Calculated properties

BN, sheet by PBEsol+D3(BJ) -> conduction band minimum below the vacuum level 1.23 eV
hexagonal Ag₄In intermetallic [#187] by PBE+D3 (remark: doubtful: it includes the strain energy of another functional's geometry) -> E_f 0.01 eV/atom